Computed values

When the (010) face of YNiZn3 (space group P2_1/m) (4.0 Å thin film) is calculated with LDA, the work function is 3.7 eV.

When the (010) face of RuCrP2 (space group Pmc2_1) (12.2 Å thin film) is calculated with PBEsol, the work function is 4.3 eV.

When the (001) face of Ta2WMn (space group Pmma) (8.8 Å thin film) is calculated with PBEsol, the work function is 4.9 eV.

When the (100) face of Zr3B4 (space group Immm) (8.0 Å thin film) is calculated with PBEsol, the work function is 3.5 eV.

When a film with its surfaces parallel to the (100) planes of V5GaAl2 (~9 Å slab cut parallel to the {110} planes of the tetragonal parent structure) is calculated with LDA, the work function is 4.7 eV.

When the (101) surface of Ta4NbIr5 (space group P4/mmm) (11.3 Å film) is calculated with r2SCAN+SOC, the work function is 4.3 eV.

When the (10-10) face of HfPdAs (space group P-62m) (5.7 Å thin film) is calculated with HSE06, the work function is 3.9 eV.

We ran vdW-DF-cx on the (11-20) face of BaRhPd2Ga4 (space group R-3m) (6.4 Å thin film) and found that its work function is 3.5 eV.

We ran PBEsol on the (11-20) face of CaAuAs (space group P-6m2) (15.2 Å thin film) and found that its work function is 3.9 eV.

When the (10-10) surface of YScSe2 (space group P-3m1) (9.9 Å film) is calculated with PBEsol, the work function is 3.5 eV.

When the (110) surface of Ni5As2 (space group Ibam) (10.3 Å film) is calculated with HSE12s, the work function is 4.7 eV.

We ran HSE06 on the (100) face of B19 MoRh (13.1 Å thin film) and found that its work function is 4.6 eV.

We ran r²SCAN on the (010) face of Cs2PdAuO4 (space group Amm2) (7.8 Å thin film) and found that its work function is 3.8 eV.

When the (11-20) face of Ba2PtCu (space group R3m) (6.7 Å thin film) is calculated with r²SCAN, the work function is 2.5 eV.

When a film with its surfaces parallel to the (001) planes of LuSn2 (roughly 8 Å in thickness, outermost Lu sites occupied by Y) is calculated with vdW-DF-C09, the work function is 3.6 eV.

We ran HSE06 on the (110) surface of Ni4Zn (space group I4/m) (3.9 Å film) (remark: doubtful: the cells may be in different spin or electronic states, so their differences needn't come from the stated change) and found that its work function is 4.0 eV.